SnPbTe$_{2}$ (R3m, rhombohedral), Te-on-Sn antisite ($\mathrm{Te_{Sn}}$), under the most favorable growth conditions for the defect / r²SCAN+rVV10 with HSE06 band edges (remark: further charges may be stable) / formation energy (E$_{F}$ = E$_{g}$/2) 0.90 eV
α-aluminum oxide (R$\bar{3}$c, rhombohedral), La-Ge pair ($\mathrm{La_{Al}}$–$\mathrm{Ge_{Al}}$) / HSE06 / defect magnetic moment μ in the q = +3 state 2 μB / defect magnetic moment μ in the q = +2 state 1 μB / defect magnetic moment μ in the q = +1 state 0 μB / defect magnetic moment μ in the q = -1 state 0 μB